First-principles data

We ran r2SCAN+rVV10 on ThHTeI (R3m) and found that its electrons per atom (filled shells, Th 6d) is 2.5, its electrons per atom (filled shells, Th 5f) is 0.6, its band centre from the valence band top (filled shells, Th 5f) is -1.35 eV, its electrons per atom (filled shells, H 1s) is 1.1, its band centre from the valence band top (filled shells, H 1s) is -3.40 eV and its electrons per atom (filled shells, Te 5s) is 1.7.
When AuMn4C2As (P-6m2) is calculated with r2SCAN, the states at Fermi level with spin-orbit coupling is 0.14 per eV per atom.
When CaSr7N3 (P3m1) is calculated with r2SCAN+rVV10, the resistivity times mean free path along worst axis is 106 ×10⁻¹⁶ Ω m² and the spin polarisation of current is 25 %.
When Ni2TiB4 (Immm) is calculated with r2SCAN, the mean Bader basin volume (Ti) is 7.8 Å³, the mean Bader basin volume (Ni) is 9.6 Å³ and the mean Bader basin volume (B) is 7.6 Å³.